crystal	space group	theory	result
CaScGa3	Cmcm, orthorhombic	DFT (r2SCAN)	average atomic basin volume of calcium from Bader analysis 14.2 Å³; average atomic basin volume of scandium from Bader analysis 13.3 Å³; average atomic basin volume of gallium from Bader analysis 26.1 Å³
Nb3AtBr7	P3m1, trigonal	r²SCAN+rVV10	average atomic basin volume of niobium from Bader analysis 14.7 Å³; average atomic basin volume of astatine from Bader analysis 37.2 Å³; average atomic basin volume of bromine from Bader analysis 32.7 Å³
KFeAuI5	C2/c	r²SCAN+U+rVV10	average atomic basin volume of potassium from Bader analysis 24.0 Å³; average atomic basin volume of iron from Bader analysis 14.2 Å³; average atomic basin volume of gold from Bader analysis 28.8 Å³; average atomic basin volume of iodine from Bader analysis 50.1 Å³
Ba2CaMnFe2F14	C2/c, monoclinic	r²SCAN+U	average atomic basin volume of barium from Bader analysis 23.6 Å³; average atomic basin volume of calcium from Bader analysis 11.3 Å³; average atomic basin volume of manganese from Bader analysis 9.8 Å³; average atomic basin volume of iron from Bader analysis 7.2 Å³; average atomic basin volume of fluorine from Bader analysis 13.9 Å³
marcasite LiO2	Pnnm	DFT (r2SCAN)	average atomic basin volume of lithium from Bader analysis 2.9 Å³; average atomic basin volume of oxygen from Bader analysis 12.0 Å³
Th6Si2PTe3	C2/m, monoclinic	r²SCAN+rVV10	average atomic basin volume of thorium from Bader analysis 24.9 Å³; average atomic basin volume of silicon from Bader analysis 29.4 Å³; average atomic basin volume of phosphorus from Bader analysis 27.6 Å³; average atomic basin volume of tellurium from Bader analysis 37.8 Å³
LiCrCl4	Imma, orthorhombic	r²SCAN+U	average atomic basin volume of lithium from Bader analysis 3.5 Å³; average atomic basin volume of chromium from Bader analysis 9.2 Å³; average atomic basin volume of chlorine from Bader analysis 28.9 Å³
AgAtCl5	P-1, triclinic	r²SCAN+rVV10	average atomic basin volume of silver from Bader analysis 17.1 Å³; average atomic basin volume of astatine from Bader analysis 29.0 Å³; average atomic basin volume of chlorine from Bader analysis 30.7 Å³
Cd4PoSe3	Pmm2	r²SCAN+rVV10	average atomic basin volume of cadmium from Bader analysis 23.2 Å³; average atomic basin volume of polonium from Bader analysis 45.7 Å³; average atomic basin volume of selenium from Bader analysis 35.1 Å³
AgNbS3	Cmcm, orthorhombic	DFT (r2SCAN)	average atomic basin volume of silver from Bader analysis 20.3 Å³; average atomic basin volume of niobium from Bader analysis 11.7 Å³; average atomic basin volume of sulfur from Bader analysis 20.5 Å³
HgPtCl5	C2/c, monoclinic	r²SCAN+rVV10	average atomic basin volume of mercury from Bader analysis 22.4 Å³; average atomic basin volume of platinum from Bader analysis 15.8 Å³; average atomic basin volume of chlorine from Bader analysis 26.4 Å³
Ti2Pd8Zn	C2/m, monoclinic	DFT (r2SCAN)	average atomic basin volume of titanium from Bader analysis 9.4 Å³; average atomic basin volume of palladium from Bader analysis 16.7 Å³; average atomic basin volume of zinc from Bader analysis 11.9 Å³
Ir2HfGa	P4/mmm, tetragonal	DFT (r2SCAN)	average atomic basin volume of iridium from Bader analysis 19.7 Å³; average atomic basin volume of hafnium from Bader analysis 11.3 Å³; average atomic basin volume of gallium from Bader analysis 11.7 Å³
Sr2IrZn3Sn4	P-4m2, tetragonal	DFT (r2SCAN)	average atomic basin volume of strontium from Bader analysis 20.1 Å³; average atomic basin volume of iridium from Bader analysis 27.8 Å³; average atomic basin volume of zinc from Bader analysis 19.3 Å³; average atomic basin volume of tin from Bader analysis 27.8 Å³
kiddcreekite (Cu6SnWS8)	-	DFT (r2SCAN)	average atomic basin volume of copper from Bader analysis 13.6 Å³; average atomic basin volume of tin from Bader analysis 18.3 Å³; average atomic basin volume of tungsten from Bader analysis 13.6 Å³; average atomic basin volume of sulfur from Bader analysis 25.2 Å³
Sr2AuGa3	Pmm2, orthorhombic	DFT (r2SCAN)	average atomic basin volume of strontium from Bader analysis 20.2 Å³; average atomic basin volume of gold from Bader analysis 33.1 Å³; average atomic basin volume of gallium from Bader analysis 26.7 Å³